First-principles data

Crystal & Symmetry & Functional & Formation energy [eV/atom] \\
\hline
triclinic Hg$_9$Se & P$\bar{1}$, no. 2 & r²SCAN+rVV10 & 0.0 \\
orthorhombic Pd$_8$CuSb$_2$ & Immm, no. 71 & r2SCAN & -0.3 \\
triclinic Ca$_{16}$YCu$_{31}$O$_{64}$ & P$\bar{1}$, no. 2 & r²SCAN+U & -1.5 \\
CaSnN₂ & R3̄m, No. 166 & HSE06 & -0.4 \\